[DFT (r2SCAN)] TaW3Si8 (space group P4/mmm), substitutional Mo impurity at the W site (site 2 of 2), substituted fraction x = 1/6: a-axis lattice constant = 4.560 Å, unit-cell parameter c = 7.893 Å, ⟨d_NN⟩ (dopant site, 10-fold coordination) = 2.634 Å, relative variation of the volume per atom = -0.013 %